Formula; Case; Method; Average QTAIM charge of the Mo atoms directly bonded to it before the impulse [e]; Average QTAIM charge of the O atoms directly bonded to it before the impulse [e]; Average QTAIM charge of the S atoms directly bonded to it before the impulse [e]
monolayer of MoS2, then modified (S replaced by 2 O: 8.6 per nm²); recoil ejection of MoO from the surface, Mo at z_top − 3.35 Å (z_top = highest atom), MoO kicked as one unit along the outward normal with its shared ligands, bonded to the surface via 3 Mo-S, 3 Mo-O and 1 O-Mo, A = 1.40 nm², T = 0 K; r2SCAN; 1.79; -0.90; -0.53